Calculated properties

Within r2SCAN+D3(BJ), La4Se3SF4 (Fmm2, orthorhombic) (remark: doubtful: it includes the strain energy of another functional's geometry) is found to have an energy relative to the composition-weighted average of LaSF and LaSeF in their P-6m2 forms of 4.656 meV/atom.